With vdW-DF-cx, we obtain for Ge₂Te₃ [P-31m] a ρ of 6.13 g/cc, an E_hull (compound itself excluded from the hull) of 48 meV per atom and a density of states at the Fermi level of 0.40 per eV per atom.
With r2SCAN+U with the gap of HSE06, with independent particles, we obtain for LiMnVO4 [Cmcm] a film extinction coefficient at 193 nm of 0.97 and a film RI at 193 nm of 2.16.
Calculations on Y₂ZnS₄ [Pnma] with the Wannier-Mott model (on r2SCAN's masses and permittivity) (remark: by the Wannier-Mott model) yield a calculated binding energy of the exciton associated with the optical gap of 0.14 eV.
With DD-RSH-CAM with spin-orbit coupling, we obtain for AgGaSnS4 [I-4] a calculated Eg^dir − Eg (DD-RSH-CAM) of 0.00 eV.
Calculations on Hf₅ZrN₅(201) [C2/m] with r2SCAN meta-GGA yield a surface energy of 2.0 J m⁻².
With PET-MAD, in a cluster expansion on structures that the potential relaxed and DFT didn't, we obtain for Mg3ZnO4 [Pmn21] (pair: Mg Zn) an antisite concentration at 1000 K from a cluster expansion fitted to a machine-learned potential of 75 % and an ordering energy from an MLIP-based cluster expansion of 1 meV per atom.
Calculations on MgTi₃N₄ [Pm-3m] with r2SCAN meta-GGA yield a transport spin polarization (negative if minority spins dominate) of 0.00 %, a lowest plasma frequency ωp along any direction of 5.61 eV, a maximum directional plasma frequency ωp,max of 5.61 eV, a ρλ product of 11.0 10⁻¹⁶ Ω m², a ρ0λ along the optimal transport axis of 11.0 10⁻¹⁶ Ω m² and a ρλ along the worst axis of 11.0 10⁻¹⁶ Ω m².
Calculations on chalcopyrite BeSiAs₂ [I-42d] with HSE06 hybrid DFT yield a calculated Eg^dir of 1.65 eV, a calculated electronic band gap Eg with SOC included of 1.54 eV, a ρ of 4.12 g/cc and an E_hull (compound itself excluded from the hull) of -111 meV per atom.
With vdW-DF3-opt2, we obtain for ZrBi [Cmcm] a ΔEf of -0.4 eV atom⁻¹.
Calculations on dibarium nitride (Ba₂N) [R-3m] with Meep, on r2SCAN yield a wire-grid polarizer extinction ratio at 193 nm of 13.2 dB and a wire-grid polarizer transmittance at 193 nm of 25 %.
With r2SCAN meta-GGA, we obtain for In₂GeS [I-42d] a high-frequency dielectric constant ε∞ of 11.93.
Calculations on Bi₂OS₂ [P4/nmm] with r2SCAN meta-GGA yield an ε∞ (r2SCAN) of 13.33.
With r2SCAN+rVV10, we obtain for Cu2BeSnS4 [I-42m] (remark: without LO-TO splitting) a highest optical phonon frequency at Γ of 556 1/cm.
With r2SCAN+rVV10, we obtain for ThAgSn₂ [I4/mmm] a ΔEf of -0.5 eV atom⁻¹.
With HSE06 hybrid DFT, we obtain for wurtzite-kesterite Ag₂ZnSiS₄ a ΔEf of -0.6 eV atom⁻¹.
Calculations on wolframite-type magnesium tungstate [P2/c] with phonons at Γ and the response to a field (r2SCAN) yield a relative permittivity εr (static, AMSET input) of 13.3 and a ħω_po of 77 meV.
With r2SCAN meta-GGA, we obtain for V₂B(312) [I4/mcm] an E_vac − EF of 4.1 eV.
Calculations on TbB₂C₂(112) [P4/mbm] with r2SCAN meta-GGA yield an E_vac − EF of 2.6 eV.
With r2SCAN+D4, we obtain for TiW₅ [Cmmm] a ΔEf of 0.0 eV atom⁻¹.
With r2SCAN meta-GGA, we obtain for Ni₆Zn₅Al [P2/m] a ρ of 8.43 g/cc, an E_hull (compound itself excluded from the hull) of -1 meV per atom, a cohesive energy per atom of 3.55 eV atom⁻¹ and a density of states at the Fermi level of 0.29 per eV per atom.
With r2SCAN+rVV10, we obtain for Ca₃HgO₄ [Pmmn] a ρ of 4.91 g/cc and a cohesive energy per atom of 4.81 eV atom⁻¹.
With HSE06 hybrid DFT, we obtain for Pb5TeO8 [P21/c] a net magnetic moment μ of 0.0 μ_B/atom.
Calculations on Sc₃Co₂Ga₉ [Immm] with r2SCAN meta-GGA yield a cell volume per atom of 16 A^3/atom.
With the Bethe-Salpeter equation for an X-ray absorption spectrum (on r2SCAN's bands), we obtain for LiSr₃SbO₆ [R-3c] a BSE absorption cross-section at the first O K-edge peak of 1.38 Mb.
Calculations on Bi₂Sn₃Te₆ [R-3m] with r2SCAN+U yield a net magnetic moment μ of 0.0 μ_B/atom.
With a model fitted to full electron-phonon transport (PBEsol, on bands fitted to HSE06's, with spin-orbit coupling), we obtain for Cs2AgAlCl6 [Fm-3m] (carriers: both) an optimal orientation-averaged p-type S²σ from a model fitted to full e-ph matrix elements of 1.8 μW/(cm K²).
With r2SCAN, for the best-conducting or the mean polarisation, we obtain for Hf₆FeGa₂ [P-62m] (remark: above a zero of ε1 at 1.92 eV that is too damped to count) a lowest plasmon energy (best-conducting or mean polarization) of 18.72 eV.
With r2SCAN meta-GGA, we obtain for TaSn2 [Fddd] a net magnetic moment μ of 0.0 μ_B/atom.
Calculations on X2-scandium oxyorthosilicate with PBE0 yield a cell volume per atom of 12 A^3/atom.
Calculations on Ca₂La [Cmcm] with r2SCAN meta-GGA yield a maximum local magnetic moment of 0.41 μ_B, a μ0M of 0.08 T, an unsigned degree of spin polarisation at EF of 21 % and an energy of the lowest non-ferromagnetic order relative to the ferromagnetic state of 9 meV per magnetic atom.
Calculations on bismuth dioxide (BiO₂) [C2/c] with r2SCAN+U+rVV10 yield a ΔEf of -1.2 eV atom⁻¹.
Calculations on Ag3BiMg2O6 [R-3c] with r2SCAN meta-GGA yield a B0 of 112 GPa.